Calculated properties

gas-phase ion-pair formation e⁻ + BiPh → Bi⁺ + Ph⁻ + e⁻
functional: r2SCAN-D4//ωB97X-D3(BJ)
remark: not checked against measurements; an atom's spin-orbit lowering may be too small
reaction threshold energy from thermochemistry at 0 K: 8.76 eV

bare WC(0001), ending in W, reaction HfCl4 → HfCl3* + Cl*, 0.88 nm² supercell, gas pressure 10 Pa
functional: transition-state theory on r2SCAN+rVV10
remark: this method missed its lab check on sticking probabilities; a higher saddle may lie on the way; a lower, reacted state exists; an upper limit; no saddle was found
base-10 logarithm of the reactive sticking coefficient, 250 °C: 0.0